BaNb2O6 (Pmma), -1.2% biaxial strain in the (001) plane
functional: PBEsol
harmonic average of the effective mass of holes over crystal directions: 1.791 m_0
strain-induced change in total energy: 4.295 meV per atom
mean in-plane stress (negative in compression): -4.026 GPa

potassium metatantalate (Fd-3m)
functional: PBEsol
harmonic average of the effective mass of holes over crystal directions: 1.306 m_0

TiPdPb (F-43m)
functional: LDA
harmonic average of the effective mass of holes over crystal directions: 0.836 m_0
Voigt–Reuss–Hill shear modulus: 44.31 GPa
E_VRH: 119.6 GPa
c11: 180.8 GPa
c12: 109.1 GPa

Te (R-3), at 1.5 GPa
functional: EV93
harmonic average of the effective mass of holes over crystal directions: 0.176 m_0
experiment: Te (P3121) at ambient pressure: hole mass 0.19 m_e (density-of-states)